Calculated properties

orthorhombic CsGaH2 in Cmcm
functional: TM
volume: 21.6 Å³ per atom

Ti3Pd in Pm-3n
functional: SCAN+rVV10
volume: 15.8 Å³ per atom

MnPt8 in I4/mmm
functional: HSE06
remark: doubtful
volume: 15.1 Å³ per atom

orthorhombic ordered ScP0.8As0.2 in Immm
functional: PBEsol
volume: 18.4 Å³ per atom

orthorhombic ordered GaP0.5As0.5 in Pmc2_1
functional: MACE-MPA-0 (machine-learned potential)
volume: 22.3 Å³ per atom

CdTl4Sb4S in R3m
functional: PBEsol
volume: 34.4 Å³ per atom

hexagonal Nb4AlSnC2 in P-6m2
functional: r2SCAN
volume: 15.2 Å³ per atom

triclinic Na2La4Ta2S11O in P1, at 1.5 GPa
functional: r2SCAN
volume: 22.2 Å³ per atom